S in place of one Al atom 1.1 Å below the Al-terminated Al3Ti(110) surface; rev-vdW-DF2; signed vertical distance of S above the clean slab's top atoms -0.98 Å; shift of S from its lattice site 0.12 Å; nearest-neighbor S–Ti distance 2.53 Å; nearest-neighbor S–Al distance 2.82 Å; q_Bader(S) -1.33 e; Δr_max (host atoms) 0.21 Å
substitutional S on one Al site 4.7 Å below the Al-terminated θ-CuAl₂(001) surface, S moves off-site on relaxation; rev-vdW-DF2; signed vertical distance of S above the clean slab's top atoms -5.56 Å; shift of S from its lattice site 1.02 Å; nearest-neighbor S–Al distance 2.38 Å; nearest-neighbor S–Cu distance 2.56 Å; q_Bader(S) -1.51 e; Δr_max (host atoms) 0.22 Å
subsurface interstitial S under the Si-terminated CoSi2(111) surface, 2.0 S atoms/nm², most stable site 2.58 to 5.16 Å deep; rev-vdW-DF2 (remark: metastable, as a structure with a displaced host atom lies over 1 eV lower); signed vertical distance of S above the clean slab's top atoms -5.19 Å; nearest-neighbor S–Si distance 2.08 Å; nearest-neighbor S–Co distance 2.10 Å; q_Bader(S) -1.23 e
substitutional S impurity at a lattice site 4.6 Å beneath the (101̄0) surface of Ru; rev-vdW-DF2; signed vertical distance of S above the clean slab's top atoms -4.59 Å; shift of S from its lattice site 0.45 Å; nearest-neighbor S–Ru distance 2.33 Å; q_Bader(S) -0.43 e; Δr_max (host atoms) 0.06 Å
substitutional S impurity at a lattice site 4.6 Å beneath the (100) surface of W; rev-vdW-DF2; signed vertical distance of S above the clean slab's top atoms -4.16 Å; shift of S from its lattice site 0.48 Å; nearest-neighbor S–W distance 2.45 Å; q_Bader(S) -0.87 e; Δr_max (host atoms) 0.07 Å
S in place of one Co atom in the top plane of the ferromagnetic Co(0001) surface; rev-vdW-DF2; signed vertical distance of S above the clean slab's top atoms 0.14 Å; shift of S from its lattice site 0.14 Å; nearest-neighbor S–Co distance 2.51 Å; q_Bader(S) -0.73 e; change in the slab's magnetic moment -1.2 μB; Δr_max (host atoms) 0.04 Å
S in place of one Cu atom 1.8 Å below the Cu(100) surface; rev-vdW-DF2 (remark: metastable, as the impurity lies over 1 eV lower away from the site); signed vertical distance of S above the clean slab's top atoms -1.01 Å; shift of S from its lattice site 0.74 Å; nearest-neighbor S–Cu distance 2.27 Å; q_Bader(S) -0.61 e; Δr_max (host atoms) 0.21 Å
S_Pt defect 1.0 Å beneath the Si-terminated (011) surface of PtSi, lattice constants ordered b < a < c, sulfur displaced from the site upon relaxation; rev-vdW-DF2; signed vertical distance of S above the clean slab's top atoms 1.17 Å; shift of S from its lattice site 2.21 Å; nearest-neighbor S–Si distance 2.17 Å; q_Bader(S) -1.14 e; Δr_max (host atoms) 0.82 Å
Si-terminated IrSi(011) slab with one S atom substituted for Si in its uppermost atomic plane, unit cell with b < a < c; rev-vdW-DF2; signed vertical distance of S above the clean slab's top atoms 0.29 Å; shift of S from its lattice site 0.29 Å; nearest-neighbor S–Ir distance 2.45 Å; nearest-neighbor S–Si distance 2.77 Å; q_Bader(S) -0.33 e; Δr_max (host atoms) 0.10 Å
the transition state for diffusion of S into the Ir(111) surface, 1.7 S atoms/nm², between its most stable site on the surface and that up to 2.15 Å deep; rev-vdW-DF2; signed vertical distance of S above the clean slab's top atoms 0.09 Å; nearest-neighbor S–Ir distance 2.13 Å; q_Bader(S) -0.17 e
interstitial sulfur just below the aluminum (111) surface, 2.0 × 10¹⁴ S atoms/cm², most stable position down to a depth of 2.15 Å; rev-vdW-DF2 (remark: a host atom moved far off its site); signed vertical distance of S above the clean slab's top atoms -1.10 Å; nearest-neighbor S–Al distance 2.34 Å; q_Bader(S) -1.85 e